1. clean (10-10) surface of GaN, O atom (in Cl2MoO2; bonded to Mo, and to Ga of the surface) of reacted MoO2Cl2 (split into ClMoO2 (on Ga and N) and Cl (on Ga)), coverage 1.01 per nm²: PBEsol ΔSCF on r²SCAN+rVV10 geometries (remark: not checked against measurements; other products may be lower; less sure, as electrons probably drifted into a level that the hole pulls down) core-level O 1s binding-energy shift (relative to O bonded to Mo in gaseous MoO2Cl2) -2.20 eV
2. amorphous Ga-Zn oxide (Ga:Zn = 1:1), O atom (neighbours Ga at 1.85 Å (which has 3 O), Ga at 1.88 Å (4 O), Zn at 1.92 Å (3 O); 2.8 Å from the defect) at an O vacancy (charge 0; the missing O was bonded to 2 Ga and 2 Zn; nearest metals Zn at 1.7 Å, Ga at 1.8 Å, Ga at 1.8 Å, Zn at 2.6 Å and Zn at 3.1 Å): r²SCAN ΔSCF (remark: not checked against measurements; a learned potential made the glass) core-level O 1s binding-energy shift (relative to its element's mean in the defect-free film) 0.71 eV